Computed values

r²SCAN predicts that La$_{3}$FeC$_{3}$ (#63) has an average partial charge on lanthanum by Bader partitioning of 1.47 e, an average partial charge on iron by Bader partitioning of 0.41 e and an average partial charge on carbon by Bader partitioning of -1.61 e.
r²SCAN predicts that La$_{5}$Ag$_{2}$Sn (#140) has an average partial charge on lanthanum by Bader partitioning of 1.01 e, an average partial charge on silver by Bader partitioning of -1.52 e and an average partial charge on tin by Bader partitioning of -2.00 e.
r²SCAN gives Ti$_{2}$Ni$_{9}$As (#123) an average partial charge on titanium by Bader partitioning of 1.46 e, an average partial charge on nickel by Bader partitioning of -0.30 e and an average partial charge on arsenic by Bader partitioning of -0.22 e.
r²SCAN gives Ca2Ga3 (Fdd2) an average partial charge on calcium by Bader partitioning of 1.33 e and an average partial charge on gallium by Bader partitioning of -0.89 e.
r²SCAN predicts that TiZnAl$_{6}$ (#123) has an average partial charge on titanium by Bader partitioning of 0.89 e, an average partial charge on zinc by Bader partitioning of -0.41 e and an average partial charge on aluminum by Bader partitioning of -0.08 e.
r²SCAN predicts that Ba$_{4}$AuSi$_{22}$ (#40) has an average partial charge on barium by Bader partitioning of 1.29 e, an average partial charge on gold by Bader partitioning of -1.19 e and an average partial charge on silicon by Bader partitioning of -0.18 e.
r²SCAN gives Na2MgHfSe4 (P2/m) an average partial charge on sodium by Bader partitioning of 0.86 e, an average partial charge on magnesium by Bader partitioning of 1.69 e, an average partial charge on hafnium by Bader partitioning of 2.15 e and an average partial charge on selenium by Bader partitioning of -1.39 e.
r²SCAN gives Y$_{4}$Sn$_{2}$N (#139) an average partial charge on yttrium by Bader partitioning of 1.62 e, an average partial charge on tin by Bader partitioning of -2.23 e and an average partial charge on nitrogen by Bader partitioning of -2.02 e.